DFT results

DFT (r2SCAN) run on tetragonal CsNiO2 in No. 122 finished: D_calc = 5.30 g/cm³, energy above the lowest-energy combination of other phases = 95 meV/atom, cohesive energy per atom = 3.99 eV per atom